DFT results

Q: What does PET-MAD-S 1.6 (machine-learned potential) give for CsBrF6 (cesium hexafluorobromate) (R-3m)?
A: The bulk modulus is 15 GPa.

Task: estimate the PET-MAD-S 1.6 (machine-learned potential) result for Ta3Ag (Pm-3n).
Answer: bulk modulus 174 GPa

Task: estimate the PET-MAD-S 1.6 (machine-learned potential) result for V6AlSn (P-3).
Answer: bulk modulus 155 GPa

Q: What does HSEsol give for BaRh3Cu2 (P6/mmm)?
A: The bulk modulus is 137 GPa.